monoclinic gallium oxide, vacancy-assisted diffusion of substitutional boron on gallium sites, path: the lowest for long-range travel along one line, charge -3
functional: DFT-r2SCAN
remark: a rival form or path lies close; not checked against measurements
migration volume (positive if pressure raises the barrier): -0.8 Å³
slope of the migration barrier with tensile biaxial strain in the (001) plane: -6 meV/%
slope of the migration barrier with tensile strain under uniaxial stress along [100]: -4 meV/%

alpha-cobalt, interstitial carbon diffusion, path: the lowest for long-range travel within one plane
functional: RPBE
remark: this method missed its lab check
migration volume (positive if pressure raises the barrier): 1.8 Å³
slope of the migration barrier with tensile biaxial strain in the (001) plane: 40 meV/%
slope of the migration barrier with tensile strain under uniaxial stress along [100] (minimum over orientations): -25 meV/%
slope of the migration barrier with tensile strain under uniaxial stress along [100] (maximum over orientations): 30 meV/%

diamond-cubic germanium, interstitial platinum diffusion, path: the lowest for long-range travel, charge 0
functional: DFT-PBEsol
remark: the same calculation in r2SCAN missed its lab check
migration volume (positive if pressure raises the barrier): -3.3 Å³
slope of the migration barrier with tensile biaxial strain in the (001) plane (minimum over orientations): 15 meV/%
slope of the migration barrier with tensile biaxial strain in the (001) plane (maximum over orientations): 17 meV/%
slope of the migration barrier with tensile strain under uniaxial stress along [110] (minimum over orientations): -14 meV/%
slope of the migration barrier with tensile strain under uniaxial stress along [110] (maximum over orientations): 31 meV/%

corundum (alumina), vacancy-assisted diffusion of substitutional scandium on aluminum sites, path: the lowest for long-range travel, charge -3
functional: DFT-HSE06
remark: a rival form or path lies close; not checked against measurements
migration volume (positive if pressure raises the barrier): 4.9 Å³
slope of the migration barrier with tensile biaxial strain in the (001) plane: -94 meV/%
slope of the migration barrier with tensile strain under uniaxial stress along [100] (minimum over orientations): -115 meV/%
slope of the migration barrier with tensile strain under uniaxial stress along [100] (maximum over orientations): 46 meV/%

baddeleyite-type hafnium oxide, interstitial molybdenum diffusion, path: the lowest for long-range travel along one line, charge +2
functional: DFT-PBEsol
remark: a rival form or path lies close; not checked against measurements
migration volume (positive if pressure raises the barrier): 10.1 Å³

MgO (magnesium oxide) [#225], vacancy-assisted diffusion of substitutional indium on magnesium sites, path: the lowest for long-range travel, charge -1
functional: DFT-PBEsol
remark: a rival form or path lies close; not checked against measurements
migration volume (positive if pressure raises the barrier): 2.8 Å³
slope of the migration barrier with tensile biaxial strain in the (001) plane (minimum over orientations): -108 meV/%
slope of the migration barrier with tensile biaxial strain in the (001) plane (maximum over orientations): -3 meV/%
slope of the migration barrier with tensile strain under uniaxial stress along [110] (minimum over orientations): -154 meV/%
slope of the migration barrier with tensile strain under uniaxial stress along [110] (maximum over orientations): 53 meV/%

diamond cubic Si [Fd-3m], As migration by the vacancy mechanism, path: the lowest for long-range travel, on Si's site, paired with a vacancy of Si, charge -1
functional: DFT-HSE06
remark: a change of spin could lower the barrier; the same calculation in r2SCAN missed its lab check
migration volume (positive if pressure raises the barrier): -11.0 Å³
slope of the migration barrier with tensile biaxial strain in the (001) plane (minimum over orientations): 61 meV/%
slope of the migration barrier with tensile biaxial strain in the (001) plane (maximum over orientations): 105 meV/%
slope of the migration barrier with tensile strain under uniaxial stress along [110] (minimum over orientations): -38 meV/%
slope of the migration barrier with tensile strain under uniaxial stress along [110] (maximum over orientations): 96 meV/%

ordered Hf₀.₅Zr₀.₅O₂ [#7], interstitial lithium diffusion, an ordered alloy, path: the lowest for long-range travel along one line, charge +1
functional: DFT-r2SCAN
remark: a rival form or path lies close; not checked against measurements
migration volume (positive if pressure raises the barrier): 0.0 Å³
slope of the migration barrier with tensile biaxial strain in the (001) plane: -5 meV/%
slope of the migration barrier with tensile strain under uniaxial stress along [100]: -9 meV/%

hexagonal lanthanum oxide, interstitial gallium diffusion, path: the lowest for long-range travel within one plane, charge +1
functional: DD-r2SCAN
remark: a rival form or path lies close; not checked against measurements
migration volume (positive if pressure raises the barrier): 15.2 Å³
slope of the migration barrier with tensile biaxial strain in the (001) plane: -106 meV/%
slope of the migration barrier with tensile strain under uniaxial stress along [100] (minimum over orientations): -58 meV/%
slope of the migration barrier with tensile strain under uniaxial stress along [100] (maximum over orientations): 56 meV/%

C (carbon) [#227], interstitial iron diffusion, path: the lowest for long-range travel, charge +1
functional: DFT-r2SCAN
remark: this method missed its lab check
migration volume (positive if pressure raises the barrier): 1.5 Å³
slope of the migration barrier with tensile biaxial strain in the (001) plane (minimum over orientations): -148 meV/%
slope of the migration barrier with tensile biaxial strain in the (001) plane (maximum over orientations): -41 meV/%
slope of the migration barrier with tensile strain under uniaxial stress along [110] (minimum over orientations): -103 meV/%
slope of the migration barrier with tensile strain under uniaxial stress along [110] (maximum over orientations): 63 meV/%

fcc rhodium, vacancy-assisted diffusion of substitutional tungsten on rhodium sites, path: the lowest for long-range travel
functional: RPBE
remark: a rival form or path lies close; the same calculation in PBEsol missed its lab check
migration volume (positive if pressure raises the barrier): 2.2 Å³
slope of the migration barrier with tensile biaxial strain in the (111) plane (minimum over orientations): -60 meV/%
slope of the migration barrier with tensile biaxial strain in the (111) plane (maximum over orientations): -35 meV/%
slope of the migration barrier with tensile strain under uniaxial stress along [100] (minimum over orientations): -108 meV/%
slope of the migration barrier with tensile strain under uniaxial stress along [100] (maximum over orientations): 35 meV/%

fcc gold, vacancy-assisted diffusion of substitutional tungsten on gold sites, path: the lowest for long-range travel
functional: RPBE
remark: the same calculation in PBEsol missed its lab check
migration volume (positive if pressure raises the barrier): 5.4 Å³
slope of the migration barrier with tensile biaxial strain in the (111) plane (minimum over orientations): -34 meV/%
slope of the migration barrier with tensile biaxial strain in the (111) plane (maximum over orientations): -14 meV/%
slope of the migration barrier with tensile strain under uniaxial stress along [100] (minimum over orientations): -66 meV/%
slope of the migration barrier with tensile strain under uniaxial stress along [100] (maximum over orientations): 28 meV/%

wurtzite aluminum nitride, interstitial vanadium diffusion, path: the lowest for long-range travel within one plane, charge +2
functional: DFT-HSE06
remark: depends on the cell's size; a rival form or path lies close; not checked against measurements
migration volume (positive if pressure raises the barrier): 5.0 Å³

zinc-blende Si₀.₅Ge₀.₅ [#216], interstitial helium diffusion, an ordered alloy, path: the lowest for long-range travel, charge 0
functional: DFT-HSE06
remark: a rival form or path lies close; not checked against measurements
migration volume (positive if pressure raises the barrier): 2.4 Å³
slope of the migration barrier with tensile biaxial strain in the (001) plane: -17 meV/%
slope of the migration barrier with tensile strain under uniaxial stress along [110] (minimum over orientations): -27 meV/%
slope of the migration barrier with tensile strain under uniaxial stress along [110] (maximum over orientations): 11 meV/%

W [Im-3m], Zn migration by the vacancy mechanism, path: the lowest for long-range travel, on W's site, paired with a vacancy of W
functional: DFT-PBEsol
remark: this method missed its lab check
migration volume (positive if pressure raises the barrier): 0.9 Å³
slope of the migration barrier with tensile biaxial strain in the (110) plane (minimum over orientations): -73 meV/%
slope of the migration barrier with tensile biaxial strain in the (110) plane (maximum over orientations): 39 meV/%
slope of the migration barrier with tensile strain under uniaxial stress along [100] (minimum over orientations): -10 meV/%
slope of the migration barrier with tensile strain under uniaxial stress along [100] (maximum over orientations): -3 meV/%

α-Ti [P63/mmc], H migration by the interstitial mechanism, path: the lowest for long-range travel
functional: RPBE
remark: a rival form or path lies close; the same calculation in PBEsol missed its lab check
migration volume (positive if pressure raises the barrier): 2.2 Å³
slope of the migration barrier with tensile biaxial strain in the (001) plane: -7 meV/%
slope of the migration barrier with tensile strain under uniaxial stress along [100] (minimum over orientations): -8 meV/%
slope of the migration barrier with tensile strain under uniaxial stress along [100] (maximum over orientations): 9 meV/%

cuprite cuprous oxide, interstitial zinc diffusion, path: the lowest for long-range travel, charge 0
functional: DD-r2SCAN
remark: a rival form or path lies close; not checked against measurements
migration volume (positive if pressure raises the barrier): 2.6 Å³
slope of the migration barrier with tensile biaxial strain in the (001) plane (minimum over orientations): -15 meV/%
slope of the migration barrier with tensile biaxial strain in the (001) plane (maximum over orientations): 15 meV/%
slope of the migration barrier with tensile strain under uniaxial stress along [110] (minimum over orientations): -64 meV/%
slope of the migration barrier with tensile strain under uniaxial stress along [110] (maximum over orientations): 55 meV/%

face-centered cubic iridium, vacancy-assisted diffusion of substitutional aluminum on iridium sites, path: the lowest for long-range travel
functional: DFT-r2SCAN
remark: the same calculation in PBEsol missed its lab check
migration volume (positive if pressure raises the barrier): 2.4 Å³
slope of the migration barrier with tensile biaxial strain in the (111) plane (minimum over orientations): -156 meV/%
slope of the migration barrier with tensile biaxial strain in the (111) plane (maximum over orientations): -56 meV/%
slope of the migration barrier with tensile strain under uniaxial stress along [100] (minimum over orientations): -143 meV/%
slope of the migration barrier with tensile strain under uniaxial stress along [100] (maximum over orientations): 34 meV/%

MnP-type nickel monosilicide, vacancy-assisted diffusion of substitutional boron on silicon sites, path: the lowest for long-range travel along one line
functional: RPBE
remark: a rival form or path lies close; not checked against measurements
migration volume (positive if pressure raises the barrier): 3.2 Å³
slope of the migration barrier with tensile biaxial strain in the (001) plane: 3 meV/%
slope of the migration barrier with tensile strain under uniaxial stress along [100]: -33 meV/%

4H-silicon carbide, vacancy-assisted diffusion of substitutional arsenic on silicon sites, path: the lowest for long-range travel within one plane, charge -2
functional: DFT-HSE06
remark: a rival form or path lies close; not checked against measurements
migration volume (positive if pressure raises the barrier): -2.1 Å³

zinc-blende gallium phosphide, interstitial arsenic diffusion, path: the lowest for long-range travel, charge -1
functional: DFT-r2SCAN
remark: a rival form or path lies close; not checked against measurements
migration volume (positive if pressure raises the barrier): -0.7 Å³
slope of the migration barrier with tensile biaxial strain in the (001) plane (minimum over orientations): -41 meV/%
slope of the migration barrier with tensile biaxial strain in the (001) plane (maximum over orientations): 95 meV/%
slope of the migration barrier with tensile strain under uniaxial stress along [110] (minimum over orientations): -26 meV/%
slope of the migration barrier with tensile strain under uniaxial stress along [110] (maximum over orientations): 120 meV/%

fcc copper, vacancy-assisted diffusion of substitutional molybdenum on copper sites, path: the lowest for long-range travel
functional: DFT-r2SCAN
remark: a rival form or path lies close; the same calculation in PBEsol missed its lab check
migration volume (positive if pressure raises the barrier): 0.4 Å³
slope of the migration barrier with tensile biaxial strain in the (111) plane (minimum over orientations): -45 meV/%
slope of the migration barrier with tensile biaxial strain in the (111) plane (maximum over orientations): 35 meV/%
slope of the migration barrier with tensile strain under uniaxial stress along [100] (minimum over orientations): -66 meV/%
slope of the migration barrier with tensile strain under uniaxial stress along [100] (maximum over orientations): 32 meV/%

bixbyite yttrium oxide, vacancy-assisted diffusion of substitutional chlorine on oxygen sites, path: the lowest for long-range travel, charge +3
functional: DFT-PBEsol
remark: a rival form or path lies close; not checked against measurements
migration volume (positive if pressure raises the barrier): 5.2 Å³
slope of the migration barrier with tensile biaxial strain in the (001) plane (minimum over orientations): -142 meV/%
slope of the migration barrier with tensile biaxial strain in the (001) plane (maximum over orientations): 43 meV/%
slope of the migration barrier with tensile strain under uniaxial stress along [110] (minimum over orientations): -103 meV/%
slope of the migration barrier with tensile strain under uniaxial stress along [110] (maximum over orientations): 22 meV/%

bcc molybdenum, vacancy-assisted diffusion of substitutional tungsten on molybdenum sites, path: the lowest for long-range travel
functional: DFT-PBEsol
remark: a rival form or path lies close; this method missed its lab check
migration volume (positive if pressure raises the barrier): -0.1 Å³
slope of the migration barrier with tensile biaxial strain in the (110) plane (minimum over orientations): -41 meV/%
slope of the migration barrier with tensile biaxial strain in the (110) plane (maximum over orientations): 46 meV/%
slope of the migration barrier with tensile strain under uniaxial stress along [100]: 1 meV/%

InGaZnO₄ (IGZO) [#10], interstitial calcium diffusion, with its cations ordered, path: the lowest for long-range travel along one line, charge +2
functional: DFT-PBEsol
remark: a rival form or path lies close; not checked against measurements
migration volume (positive if pressure raises the barrier): 0.1 Å³
slope of the migration barrier with tensile biaxial strain in the (001) plane: -30 meV/%
slope of the migration barrier with tensile strain under uniaxial stress along [100]: -5 meV/%

Al [Fm-3m], Al migration by the vacancy mechanism, path: a nearest-neighbour hop
functional: RPBE
remark: the same calculation in PBEsol missed its lab check
migration volume (positive if pressure raises the barrier): 3.5 Å³
slope of the migration barrier with tensile biaxial strain in the (111) plane (minimum over orientations): -20 meV/%
slope of the migration barrier with tensile biaxial strain in the (111) plane (maximum over orientations): -15 meV/%
slope of the migration barrier with tensile strain under uniaxial stress along [100] (minimum over orientations): -40 meV/%
slope of the migration barrier with tensile strain under uniaxial stress along [100] (maximum over orientations): 13 meV/%

δ-titanium nitride, vacancy-assisted diffusion of substitutional carbon on nitrogen sites, path: the lowest for long-range travel
functional: DFT-PBEsol
remark: a rival form or path lies close; not checked against measurements
migration volume (positive if pressure raises the barrier): 4.0 Å³
slope of the migration barrier with tensile biaxial strain in the (001) plane (minimum over orientations): -351 meV/%
slope of the migration barrier with tensile biaxial strain in the (001) plane (maximum over orientations): -6 meV/%
slope of the migration barrier with tensile strain under uniaxial stress along [100] (minimum over orientations): -146 meV/%
slope of the migration barrier with tensile strain under uniaxial stress along [100] (maximum over orientations): 141 meV/%

beta-silicon nitride [#176], interstitial phosphorus diffusion, path: the lowest for long-range travel along one line, charge +1
functional: DFT-r2SCAN
remark: a rival form or path lies close; not checked against measurements
migration volume (positive if pressure raises the barrier): -0.2 Å³
slope of the migration barrier with tensile biaxial strain in the (001) plane: -19 meV/%
slope of the migration barrier with tensile strain under uniaxial stress along [100] (minimum over orientations): -53 meV/%
slope of the migration barrier with tensile strain under uniaxial stress along [100] (maximum over orientations): 32 meV/%

hcp ruthenium, vacancy-assisted diffusion of substitutional zinc on ruthenium sites, path: the lowest for long-range travel
functional: RPBE
remark: a rival form or path lies close; the same calculation in PBEsol missed its lab check
migration volume (positive if pressure raises the barrier): 2.0 Å³
slope of the migration barrier with tensile biaxial strain in the (001) plane: -75 meV/%
slope of the migration barrier with tensile strain under uniaxial stress along [100] (minimum over orientations): -54 meV/%
slope of the migration barrier with tensile strain under uniaxial stress along [100] (maximum over orientations): 24 meV/%

bcc niobium, vacancy-assisted diffusion of substitutional platinum on niobium sites, path: the lowest for long-range travel
functional: DFT-PBEsol
remark: an unconfirmed saddle; this method missed its lab check
migration volume (positive if pressure raises the barrier): 0.9 Å³

rhombohedral perovskite lanthanum aluminate, interstitial carbon diffusion, path: the lowest for long-range travel within one plane, charge +4
functional: DFT-r2SCAN
remark: rough, as the host's stress is far from linear; a rival form or path lies close; depends on the cell's size; not checked against measurements
migration volume (positive if pressure raises the barrier): 3.7 Å³
slope of the migration barrier with tensile biaxial strain in the (001) plane: 130 meV/%
slope of the migration barrier with tensile strain under uniaxial stress along [100] (minimum over orientations): -37 meV/%
slope of the migration barrier with tensile strain under uniaxial stress along [100] (maximum over orientations): 154 meV/%

monoclinic ZrO2 [P21/c], Na migration by the interstitial mechanism, path: the lowest for long-range travel within one plane, charge +1
functional: DFT-r2SCAN
remark: a rival form or path lies close; not checked against measurements
migration volume (positive if pressure raises the barrier): 5.1 Å³
slope of the migration barrier with tensile biaxial strain in the (001) plane: -157 meV/%
slope of the migration barrier with tensile strain under uniaxial stress along [100]: -21 meV/%